Simulation summary

1. monoclinic InSbSe (Pm): r2SCAN and r2SCAN+rVV10 static ε_r 9.8
2. tetragonal Cu₂WTe₄ (I4̄2m): r2SCAN and r2SCAN+rVV10 static ε_r 11.0
3. monoclinic AgInAl₄Se₈ (C2): r2SCAN and r2SCAN+rVV10 static ε_r 8.8
4. tetragonal Sc₂WO₆ (P4₂/mnm): r²SCAN static ε_r 34.2
5. rhombohedral BaNi(SeO₄)₂ (R3̄): r2SCAN+U and HSE06 static ε_r 8.0
6. trigonal Pb₃Zn₃WO₆(PO₄)₂ (P321): r²SCAN static ε_r 21.7
7. trigonal InSnAsSe (P3m1): r2SCAN and r2SCAN+rVV10 static ε_r 13.2
8. orthorhombic AgIn₂SbTe₂ (Cmc2₁): r2SCAN and r2SCAN+rVV10 static ε_r 16.2
9. Be2Sn2As3P (C2): r²SCAN static ε_r 12.9
10. CuAuIn2S4 (Fmm2): r²SCAN static ε_r 11.6
11. orthorhombic Zn₇P₁₀ (Fdd2): r²SCAN static ε_r 18.7
12. trigonal SrPdIrO₆ (P3̄1c): r2SCAN and HSE06 static ε_r 13.7
13. rhombohedral MnTi₃V₂(PO₄)₆ (R3): r2SCAN+U and HSE06 static ε_r 10.6
14. AgTi2(PO4)3 (R-3c): r²SCAN static ε_r 15.5
15. monoclinic V₅S₈ (C2/m): r2SCAN+U and PBEsol+U static ε_r 21.9
16. monoclinic Zn₂CrF₆ (P2₁/c): r2SCAN+U and HSE06 static ε_r 6.3
17. monoclinic CdC₄N₂H₄Cl₂ (C2/m): r2SCAN and r2SCAN+rVV10 static ε_r 4.8
18. trigonal BiGaTeO₆ (P312): r²SCAN static ε_r 24.2
19. orthorhombic LiSr₃As₂H (Pnma): r²SCAN static ε_r 15.9
20. rhombohedral Co₃TeO₆ (R3): r2SCAN+U and HSE06 static ε_r 11.5
21. alpha-BiFeO₃: PBEsol+U static ε_r 44.8; vs expt.: static permittivity = 40 (300 K, at 9.4 GHz)
22. thortveitite-type Y₂Si₂O₇: r²SCAN static ε_r 8.7
23. trigonal BaSnTeO₆ (P312): r²SCAN static ε_r 9.3
24. tetragonal Tl₂HgSiSe₄ (I4̄2m): r2SCAN and r2SCAN+rVV10 static ε_r 24.8
25. orthorhombic NdOF (Pnma): r²SCAN static ε_r 15.5
26. monoclinic RbAuI₃ (C2/m): r2SCAN and r2SCAN+rVV10 static ε_r 13.5
27. Rh2O3(II)-type Ga₂O₃: r²SCAN static ε_r 15.8; vs expt.: Ga2O3 (β, monoclinic, C2/m): static permittivity = 10
28. rhombohedral Sr₃In(BO₃)₃ (R3̄): r²SCAN static ε_r 10.4
29. RhSbSe4 (C2/m): r2SCAN and r2SCAN+rVV10 static ε_r 17.9
30. Ag3(NO3)2(N3) (Cmc21): r²SCAN static ε_r 8.1
31. alpha-B (R-3m): r²SCAN static ε_r 9.2; vs expt.: B (β-rhombohedral, R-3m): static permittivity = 10.6 (DC)
32. orthorhombic Ba₃SiO (Pnma): r2SCAN and r2SCAN+rVV10 static ε_r 34.5